Calculated properties

In(OH)$_{2}$(H$_{2}$O)-AsH$_{2}$ + H$_{2}$O$_{2}$ reaction in water (In–As bond oxidation, cluster model of InAs), no further explicit waters, etchant at 1 mol/L, multistep oxidation
functional: PBE0-D3(BJ)/SMD//B3LYP-D4
remark: this method missed its lab check; includes the metal's uptake of water; the metal may hold too few waters
Gibbs energy of the reactant complex relative to the separated reactants (25 °C): -1.8 kJ/mol
Gibbs energy of the first transition state relative to the separated reactants (As-O forms, O-O breaks and H transfer, 25 °C): 98.7 kJ/mol
Gibbs energy of the first intermediate relative to the separated reactants (with the bond whole and no new group other than water on the metal after the oxidant has split, 25 °C): -235.5 kJ/mol
Gibbs energy of the second intermediate relative to the separated reactants (with the bond whole and no new group other than water on the metal after the oxidant has split, 25 °C): -253.0 kJ/mol
Gibbs energy of the third transition state relative to the separated reactants (In-O forms, 25 °C): -232.7 kJ/mol
Gibbs energy of the third intermediate relative to the separated reactants (with the bond whole and a new group other than water on the metal after the oxidant has split, 25 °C): -242.2 kJ/mol

aqueous-phase scission of the silicon–nitrogen bond in Si(CH$_{3}$)(OH)$_{2}$-NHSiH$_{3}$ (a molecular model for SiCN) by the H$_{2}$F$_{3}$⁻ ion, 3 further explicit waters, etchant at 1 mol/L, associative path
functional: ωB97M-V/SMD//B3LYP-D4
remark: this method missed its lab check
Gibbs energy of the reactant complex relative to the separated reactants (25 °C): 13.9 kJ/mol
Gibbs energy of the first transition state relative to the separated reactants (Si-F forms, 25 °C): 51.9 kJ/mol
Gibbs energy of the intermediate relative to the separated reactants (adduct, 25 °C): 2.4 kJ/mol
Gibbs energy of the product complex relative to the separated reactants (25 °C): -31.6 kJ/mol

the aqueous cleavage of the Ge-O bond of Ge(OH)3-OGe(OH)3 (a cluster model of GeO2) by HF2⁻, 1 further explicit water, etchant at 1 mol/L, associative path
functional: PBE0-D3(BJ)/SMD//B3LYP-D4
remark: this method missed its lab check; with so few waters the separated reactants lie too high, so the etchant seems too reactive
Gibbs energy of the reactant complex relative to the separated reactants (25 °C): -8.2 kJ/mol
Gibbs energy of the first transition state relative to the separated reactants (Ge-F forms, 25 °C): 15.1 kJ/mol
Gibbs energy of the first intermediate relative to the separated reactants (adduct, 25 °C): 6.3 kJ/mol
Gibbs energy of the second intermediate relative to the separated reactants (adduct, 25 °C): 11.1 kJ/mol
Gibbs energy of the third transition state relative to the separated reactants (Ge-O breaks, 25 °C): 19.3 kJ/mol
Gibbs energy of the product complex relative to the separated reactants (25 °C): -18.9 kJ/mol

the aqueous oxidation of the Si-Si bond of SiF3-SiH2SiH3 (a cluster model of silicon) by H2O2, 3 further explicit waters, etchant at 1 mol/L, multistep oxidation
functional: DLPNO-CCSD(T)/CBS//B3LYP-D4 plus ωB97M-V/SMD solvation
remark: this method missed its lab check
Gibbs energy of the reactant complex relative to the separated reactants (25 °C): 33.1 kJ/mol
Gibbs energy of the first transition state relative to the separated reactants (Si-O forms, 25 °C): 39.8 kJ/mol
Gibbs energy of the first intermediate relative to the separated reactants (adduct, 25 °C): 37.0 kJ/mol
Gibbs energy of the second intermediate relative to the separated reactants (adduct, 25 °C): 41.7 kJ/mol
Gibbs energy of the third transition state relative to the separated reactants (Si-O forms, Si-Si breaks, O-O breaks and H transfer, 25 °C): 61.0 kJ/mol
Gibbs energy of the product complex relative to the separated reactants (25 °C): -506.1 kJ/mol

the aqueous cleavage of the Ga-N bond of Ga(NH2)2(NH3)-NHGa(NH2)2(NH3) (a cluster model of GaN) by H3PO4, 3 further explicit waters, etchant at 1 mol/L, a path on which the metal first binds the new group
functional: LC-ωPBE-D3(BJ)/SMD//B3LYP-D4
remark: this method missed its lab check; includes the metal's uptake of water; the metal may hold too few waters; forms with a further bridge, which can be much lower, were left out
Gibbs energy of the reactant complex relative to the separated reactants (25 °C): -253.5 kJ/mol
Gibbs energy of the first transition state relative to the separated reactants (Ga-O forms, 25 °C): -236.2 kJ/mol
Gibbs energy of the intermediate relative to the separated reactants (with the bond whole and a new group other than water on the metal, 25 °C): -286.1 kJ/mol
Gibbs energy of the second transition state relative to the separated reactants (Ga-N breaks, 25 °C): -244.4 kJ/mol
Gibbs energy of the product complex relative to the separated reactants (25 °C): -285.4 kJ/mol

aqueous cleavage of the Ti-N bond of Ti(OOH)(OH)2-NHTi(OH)3 (a cluster model of titanium nitride in peroxide) by HF with H3O⁺, 3 further explicit waters, etchant at 1 mol/L, its parts already together, a path on which the metal first binds the new group
functional: ωB97M-V/SMD//B3LYP-D4
remark: this method missed its lab check; includes the metal's uptake of water; the metal may hold too few waters; forms with a further bridge, which can be much lower, were left out
Gibbs energy of the reactant complex relative to the separated reactants (25 °C): -60.2 kJ/mol
Gibbs energy of the first transition state relative to the separated reactants (Ti-F forms, 25 °C): -29.8 kJ/mol
Gibbs energy of the intermediate relative to the separated reactants (with the bond whole and a new group other than water on the metal, 25 °C): -93.1 kJ/mol
Gibbs energy of the second transition state relative to the separated reactants (Ti-N breaks, 25 °C): -61.2 kJ/mol
Gibbs energy of the product complex relative to the separated reactants (25 °C): -176.3 kJ/mol

the aqueous cleavage of the Si-Si bond of SiF3-SiH2PH2 (a cluster model of phosphorus-doped silicon) by water, 3 further explicit waters, in pure water, associative path
functional: DLPNO-CCSD(T)/CBS//B3LYP-D4 plus ωB97M-V/SMD solvation
remark: this method missed its lab check
Gibbs energy of the reactant complex relative to the separated reactants (25 °C): 24.7 kJ/mol
Gibbs energy of the first transition state relative to the separated reactants (Si-O forms and H transfer, 25 °C): 53.5 kJ/mol
Gibbs energy of the intermediate relative to the separated reactants (adduct, 25 °C): 25.5 kJ/mol
Gibbs energy of the second transition state relative to the separated reactants (Si-Si breaks and H transfer, 25 °C): 100.6 kJ/mol
Gibbs energy of the product complex relative to the separated reactants (25 °C): -87.8 kJ/mol

aqueous-phase rupture of the Si–O linkage in Si(OH)$_{3}$-OGe(OH)$_{3}$, a cluster mimicking the oxide on SiGe, by the H$_{2}$F$_{3}$⁻ anion, 3 further explicit waters, etchant at 1 mol/L, associative path
functional: PBE0-D3(BJ)/SMD//B3LYP-D4
remark: this method missed its lab check
Gibbs energy of the reactant complex relative to the separated reactants (25 °C): -8.2 kJ/mol
Gibbs energy of the first transition state relative to the separated reactants (Si-F forms, 25 °C): 39.9 kJ/mol
Gibbs energy of the first intermediate relative to the separated reactants (adduct, 25 °C): 22.8 kJ/mol
Gibbs energy of the second intermediate relative to the separated reactants (adduct, 25 °C): 20.0 kJ/mol
Gibbs energy of the product complex relative to the separated reactants (25 °C): -13.5 kJ/mol

aqueous cleavage of the Si-H bond of Si-H at a corner of a ten-atom cage cut from silicon and capped with H, as on a (111) face (a cluster model of silicon) by water (helped by H3PO4), 3 further explicit waters, etchant at 1 mol/L, associative path
functional: ωB97M-V/C-PCM//B3LYP-D4
remark: this method missed its lab check
Gibbs energy of the reactant complex relative to the separated reactants (25 °C): 36.3 kJ/mol
Gibbs energy of the intermediate relative to the separated reactants (adduct, 25 °C): 161.8 kJ/mol
Gibbs energy of the second transition state relative to the separated reactants (Si-H breaks and 2 H transfers, 25 °C): 172.7 kJ/mol
Gibbs energy of the product complex relative to the separated reactants (25 °C): -14.9 kJ/mol

H$_{2}$O$_{2}$-mediated cleavage of the Hf–N bond in aqueous solution (O–O bond preserved, oxidised hafnium nitride surface modelled as a HfF$_{3}$-NHHf(OH)$_{3}$ cluster), 3 further explicit waters, etchant at 1 mol/L, a path on which the metal first binds the new group
functional: ωB97M-V/C-PCM//B3LYP-D4
remark: this method missed its lab check; includes the metal's uptake of water; the metal may hold too few waters; forms with a further bridge, which can be much lower, were left out
Gibbs energy of the reactant complex relative to the separated reactants (25 °C): -212.5 kJ/mol
Gibbs energy of the first transition state relative to the separated reactants (Hf-O forms, 25 °C): -188.0 kJ/mol
Gibbs energy of the first intermediate relative to the separated reactants (with the bond whole and a new group other than water on the metal, 25 °C): -240.9 kJ/mol
Gibbs energy of the second transition state relative to the separated reactants (H transfer, 25 °C): -238.0 kJ/mol
Gibbs energy of the second intermediate relative to the separated reactants (with the bond whole and a new group other than water on the metal, 25 °C): -262.5 kJ/mol
Gibbs energy of the third transition state relative to the separated reactants (Hf-N breaks, 25 °C): -183.6 kJ/mol

aqueous cleavage of the Si-O bond of SiH2(SiH3)-OH (a cluster model of silicon) by water (helped by H3PO4), 3 further explicit waters, etchant at 1 mol/L, associative path
functional: r2SCAN-D4/SMD//B3LYP-D4
remark: this method missed its lab check
Gibbs energy of the reactant complex relative to the separated reactants (25 °C): 19.5 kJ/mol
Gibbs energy of the intermediate relative to the separated reactants (adduct, 25 °C): 62.5 kJ/mol
Gibbs energy of the second transition state relative to the separated reactants (Si-O breaks and H transfer, 25 °C): 57.3 kJ/mol
Gibbs energy of the product complex relative to the separated reactants (25 °C): 12.7 kJ/mol

the aqueous cleavage of the Si-N bond of Si(NH2)F2-NHSiH3 (a cluster model of silicon nitride) by water (helped by NH3), 3 further explicit waters, etchant at 1 mol/L, associative path
functional: r2SCAN-D4/SMD//B3LYP-D4
remark: this method missed its lab check
Gibbs energy of the reactant complex relative to the separated reactants (25 °C): 24.6 kJ/mol
Gibbs energy of the first transition state relative to the separated reactants (Si-O forms and H transfer, 25 °C): 40.1 kJ/mol
Gibbs energy of the first intermediate relative to the separated reactants (adduct, 25 °C): -14.3 kJ/mol
Gibbs energy of the second transition state relative to the separated reactants (H transfer, 25 °C): -17.6 kJ/mol
Gibbs energy of the second intermediate relative to the separated reactants (adduct, 25 °C): -34.7 kJ/mol
Gibbs energy of the third transition state relative to the separated reactants (Si-O forms, 25 °C): 7.4 kJ/mol

aqueous Ga(OH)$_{2}$(H$_{2}$O)-OGa(OH)$_{2}$(H$_{2}$O) + HBr reaction (Ga–O cleavage, Ga$_{2}$O$_{3}$ cluster model), 3 further explicit waters, etchant at 1 mol/L, its parts already together, a path on which the metal first binds the new group
functional: ωB97M-V/C-PCM//B3LYP-D4
remark: this method missed its lab check; includes the metal's uptake of water; the metal may hold too few waters; forms with a further bridge, which can be much lower, were left out
Gibbs energy of the reactant complex relative to the separated reactants (25 °C): -56.8 kJ/mol
Gibbs energy of the first transition state relative to the separated reactants (Ga-Br forms and H transfer, 25 °C): -45.7 kJ/mol